Ru2CuRbO8 (R-3, No. 148) by HSE06 => largest unsigned sphere-projected magnetic moment among copper sites 0.80 Bohr magnetons, largest unsigned sphere-projected magnetic moment among ruthenium sites 0.66 Bohr magnetons, largest unsigned sphere-projected magnetic moment among oxygen sites 0.14 Bohr magnetons
CdK2CsBr5 (I4/mcm, No. 140) by r2SCAN+rVV10 => shortest Cd–Br bond length 2.59 Å, shortest K–Br bond length 3.22 Å, shortest Cs–Br bond length 3.78 Å